Task: estimate the DFT-LDA result for InGa3BP5 (space group R3m, No. 160) ((11-20) in-plane biaxial strain of -2.25%, no out-of-plane cell relaxation) (remark: doubtful: the gap is so narrow that the bands may be crossed or inverted).
Answer: computed minimum direct energy gap 0.133 eV

Task: estimate the r²SCAN result for YLuLa2O6 (space group P-3m1).
Answer: computed minimum direct energy gap 2.616 eV